Task: estimate the r²SCAN result for a (010)-oriented MAB phase Mn$_{2}$AlB$_{2}$ surface (outermost layer Al, subsurface Mn).
Answer: workfunction 3.91 eV

Q: What does r²SCAN give for a (100)-oriented monoclinic La$_{2}$Y$_{3}$Pd$_{2}$ surface in C2/m (outermost layer Y, subsurface Y and LaPd)?
A: The workfunction is 3.01 eV.

Q: What does r2SCAN+rVV10 give for a (01$\bar{1}$2)-oriented rhombohedral La$_{8}$GeAs$_{3}$Se$_{4}$ surface in R$\bar{3}$m (outermost layer La$_{4}$GeAsSe$_{2}$, subsurface La$_{4}$As$_{2}$Se$_{2}$)?
A: The workfunction is 2.89 eV.

Task: estimate the r²SCAN result for a (1 0 0)-oriented NdFe₄Al₈ surface in I4/mmm, no. 139 (Al termination above Al and 4 Fe).
Answer: workfunction 4.35 eV

Q: What does r²SCAN give for a (11$\bar{2}$1)-oriented hexagonal LaRh$_{3}$Si$_{2}$ surface in P6/mmm (outermost layer half a layer of Rh, subsurface LaRh$_{2}$Si$_{2}$)?
A: The workfunction is 4.09 eV.

Task: estimate the r²SCAN result for a (010)-oriented orthorhombic GdAu surface in Cmcm (outermost layer Gd, subsurface Au).
Answer: workfunction 3.17 eV

Q: What does r²SCAN give for a (10$\bar{1}$1)-oriented hexagonal SrPd$_{3}$Al$_{2}$ surface in P6/mmm (outermost layer half a layer of Al, subsurface Pd)?
A: The workfunction is 4.20 eV.

Q: What does r²SCAN give for a (10$\bar{1}$1)-oriented rhombohedral Sc$_{4}$Pt$_{3}$Zn surface in R$\bar{3}$m (outermost layer Sc, subsurface Pt, Sc, Pt, Sc and Pt)?
A: The workfunction is 3.28 eV.

Q: What does r²SCAN give for the (10-1) surface of Co3Al2Si3 in P-1 (ending in CoAl over Si)?
A: The workfunction is 4.49 eV.

Task: estimate the r²SCAN result for a (110)-oriented tetragonal SrCu$_{4}$Sn$_{2}$ surface in I4/mcm (outermost layer Sn, subsurface 2 Cu).
Answer: workfunction 4.46 eV

Q: What does r²SCAN give for the (1-10) surface of Ca8Al3 in P-1 (ending in Ca over Ca and 2 Al)?
A: The workfunction is 2.91 eV.

Q: What does r²SCAN give for the (001) surface of MnAu2 in I4/mmm (ending in Au over Mn)?
A: The workfunction is 4.70 eV.

Task: estimate the r²SCAN result for a (111)-oriented cubic Mg$_{3}$Ir$_{3}$Si$_{8}$ surface in F$\bar{4}$3m (outermost layer half a layer of Mg, subsurface 3 Ir).
Answer: workfunction 4.10 eV

Q: What does r²SCAN give for the (111) surface of Ca6In2O in Fm-3m (ending in Ca3In over O)?
A: The workfunction is 3.55 eV.

Q: What does r²SCAN give for a (110)-oriented tetragonal ZrNbO$_{4}$ surface in I4$_{1}$md (outermost layer 2 O, subsurface ZrNb)?
A: The workfunction is 3.85 eV.

Q: What does r²SCAN give for a (0001)-oriented hexagonal YPt$_{2}$In surface in P6$_{3}$/mmc (outermost layer Y, subsurface Pt)?
A: The workfunction is 2.25 eV.

Task: estimate the r2SCAN+rVV10 result for a (120)-oriented orthorhombic Sr$_{5}$In$_{2}$Bi$_{6}$ surface in Pbam (outermost layer SrBi, subsurface 2 Bi).
Answer: workfunction 4.00 eV

Task: estimate the r²SCAN result for a (100)-oriented spinel CuCr$_{2}$Se$_{4}$ surface (outermost layer Cu, subsurface Cr$_{2}$Se$_{4}$).
Answer: workfunction 5.48 eV

Q: What does r2SCAN+rVV10 give for the (10-1) surface of Y6Se5 in C2/m (ending in Y6Se5 over Y6Se5)?
A: The workfunction is 2.83 eV.

Q: What does r²SCAN give for a (001)-oriented tetragonal YbNi$_{2}$Ge$_{2}$ surface in I4/mmm (outermost layer Yb, subsurface Ge)?
A: The workfunction is 2.63 eV.

Q: What does r²SCAN give for a (111)-oriented C15 LaPt$_{2}$ surface (outermost layer half a layer of Pt, subsurface La)?
A: The workfunction is 3.14 eV.

Task: estimate the r2SCAN+rVV10 result for a (001)-oriented monoclinic MnN$_{2}$Se$_{2}$ surface in C2/m (outermost layer Se, subsurface Mn).
Answer: workfunction 5.27 eV

Q: What does r²SCAN give for a (112)-oriented tetragonal Zr$_{2}$Ni$_{2}$GaBi surface in I$\bar{4}$2d (outermost layer Zr, subsurface Zr and 2 Ni)?
A: The workfunction is 3.25 eV.

Q: What does r2SCAN+rVV10 give for a (100)-oriented monoclinic GeAsTe$_{3}$ surface in P2$_{1}$/m (outermost layer Te, subsurface As)?
A: The workfunction is 5.08 eV.

Task: estimate the r²SCAN result for a (0001)-oriented trigonal WFeP$_{8}$ surface in P$\bar{3}$1c (outermost layer P, subsurface 3 P).
Answer: workfunction 5.10 eV

Q: What does r²SCAN give for a (10$\bar{1}$0)-oriented Ti$_{2}$ZnC MAX phase surface (outermost layer Zn (out of Ti$_{2}$Zn), subsurface 2 Ti (out of Ti$_{2}$Zn) and 2 C)?
A: The workfunction is 3.42 eV.

Q: What does r²SCAN give for a (101)-oriented tetragonal Ta$_{6}$MoIr surface in I4/mmm (outermost layer Ta, subsurface Ir)?
A: The workfunction is 3.97 eV.

Q: What does r²SCAN give for a (001)-oriented orthorhombic PrRe$_{4}$Si$_{2}$ surface in Cmmm (outermost layer half a layer of PrRe$_{2}$, subsurface Re$_{2}$Si$_{2}$)?
A: The workfunction is 3.79 eV.

Task: estimate the r²SCAN result for the (210) surface of Mg2TiIr5B2 in P4/mbm (ending in Mg over TiIr3).
Answer: workfunction 3.90 eV

Task: estimate the r²SCAN result for a (001)-oriented monoclinic Ni$_{7}$Si$_{8}$ surface in P2/m (outermost layer Si, subsurface Ni).
Answer: workfunction 4.57 eV

Q: What does r²SCAN give for a (110)-oriented orthorhombic Mn$_{5}$Si surface in Cmmm (outermost layer half a layer of Mn, subsurface Mn, Mn and Si)?
A: The workfunction is 3.78 eV.

Task: estimate the r²SCAN result for a (110)-oriented cubic ZnMn$_{2}$S$_{4}$ surface in Fd$\bar{3}$m (outermost layer ZnMnS$_{2}$, subsurface S).
Answer: workfunction 5.41 eV